DFT results

Within r2SCAN, FeB-type HfSi (space group Pnma) is found to have a shortest Si–Si bond length of 2.45 Å and a Hf–Si nearest-neighbor distance of 2.70 Å.
Ba3Sn2MoO9 (space group C2/m) was studied in r2SCAN+U, where its Mo–O nearest-neighbor distance equals 2.02 Å, its Sn–O nearest-neighbor distance equals 2.05 Å and its Ba–O nearest-neighbor distance equals 2.85 Å.
Within r2SCAN, Ba3Te4O11 (space group P-1) is found to have a Te–O nearest-neighbor distance of 1.84 Å and a Ba–O nearest-neighbor distance of 2.64 Å.
Within r2SCAN, TaO(AsO4) (space group Pnma) is found to have an As–O nearest-neighbor distance of 1.66 Å and a Ta–O nearest-neighbor distance of 1.90 Å.
Mn5VO8 (space group C2/m) was studied in r2SCAN+U, where its V–O nearest-neighbor distance equals 1.71 Å and its Mn–O nearest-neighbor distance equals 1.89 Å.
RuSbO4 (space group I41md) was studied in r2SCAN, where its Ru–O nearest-neighbor distance equals 2.00 Å and its Sb–O nearest-neighbor distance equals 2.00 Å.
Within r2SCAN, Sr(OH)2 (space group Pnma) is found to have an O–H nearest-neighbor distance of 0.96 Å and a Sr–O nearest-neighbor distance of 2.52 Å.
Ni2InTaO6 (space group R3) was studied in r2SCAN+U, where its Ta–O nearest-neighbor distance equals 1.93 Å, its Ni–O nearest-neighbor distance equals 2.02 Å and its In–O nearest-neighbor distance equals 2.09 Å.
GdNi2O4 (space group Fd-3m) was studied in r2SCAN, where its Ni–O nearest-neighbor distance equals 2.03 Å and its Gd–O nearest-neighbor distance equals 2.15 Å.
Within r2SCAN+rVV10, K2NaInP2 (space group Ibam) is found to have an In–P nearest-neighbor distance of 2.63 Å, a Na–P nearest-neighbor distance of 2.90 Å and a K–P nearest-neighbor distance of 3.33 Å.
Within r2SCAN+U, CrTiWO6 (space group P42nm) is found to have a Ti–O nearest-neighbor distance of 1.91 Å, a W–O nearest-neighbor distance of 1.93 Å and a Cr–O nearest-neighbor distance of 1.97 Å.
Sr3Fe2SnO9 (space group P-3m1) was studied in r2SCAN+U, where its Fe–O nearest-neighbor distance equals 1.92 Å, its Sn–O nearest-neighbor distance equals 2.02 Å and its Sr–O nearest-neighbor distance equals 2.74 Å.